crystal & system & method & remark & result \\
\hline
a-SiO2 with a surface OH coverage of 4.1 per nm² & reaction [C4H10O3P]* + Mo(PhEt)2 → [C4H10O3P]Mo(PhEt)* + PhEt (Mo(PhEt)2 = bis(ethylbenzene)molybdenum) at a full inhibitor layer of butylphosphonic acid (bound by BuPO3H2 + OH* → PC4H10O3* + H2O; 3.4 per nm²), less one molecule per cell,, supercell area 1.45 nm², p_gas = 10 Pa & transition-state theory on r2SCAN+rVV10 & not checked against measurements; no saddle was found; one patch of a glass that a learned potential made; the products lie above the transition state; the slab has a lower form; with estimated vibrations & decadic logarithm of the reaction probability per incident molecule at 250 °C -24.3 \\
TiN(111), with a full layer of O in the places of the next N, and H on one O in three, carrying the product of O-H* + Mo(MeCp)(CO)2(NO) → O-Mo(CO)2(NO)* + MeCpH & reaction Mo(CO)2(NO)* + H2 → Mo(CO)(NO)(H2)* + CO, supercell area 0.93 nm², p_gas = 10 Pa & transition-state theory on optB88-vdW//r2SCAN+rVV10 & not checked against measurements; a higher saddle may lie on the way & log10 of the net rate per site in s⁻¹ at 150 °C, ignoring competing reactions -15.5; log10 of the net rate per site in s⁻¹ at 250 °C, ignoring competing reactions -12.0; log10 of the net rate per site in s⁻¹ at 350 °C, ignoring competing reactions -9.6; log10 of the net rate per site in s⁻¹ at 450 °C, ignoring competing reactions -7.9 \\
Si(100)-(2×1) with one Si–OH and one Si–H per dimer and all Si–OH sites along the same edge of the row & reaction Ru(dmbd)(CO)3 → Ru(dmbd)(CO)2* + CO (Ru(dmbd)(CO)3 = tricarbonyl(2,3-dimethylbutadiene)ruthenium), supercell area 1.18 nm², p_gas = 10 Pa & transition-state theory on rev-vdW-DF2//r2SCAN+rVV10 & this method missed its lab check on sticking probabilities; with estimated vibrations & log10 of the net rate per site in s⁻¹ at 150 °C, ignoring competing reactions -14.6; log10 of the net rate per site in s⁻¹ at 250 °C, ignoring competing reactions -12.0; log10 of the net rate per site in s⁻¹ at 350 °C, ignoring competing reactions -10.2; log10 of the net rate per site in s⁻¹ at 450 °C, ignoring competing reactions -8.9 \\
clean Ir(111) surface & MoO2Cl2 adsorbed on a full inhibitor layer of aniline (bound by aniline → aniline*; 1.3 per nm²), less one molecule per cell,, supercell area of 1.59 nm² & optB88-vdW//r2SCAN+rVV10 & not checked against measurements; a better pose may have been missed & molecular E_ads, negative for exothermic adsorption -2.09 eV \\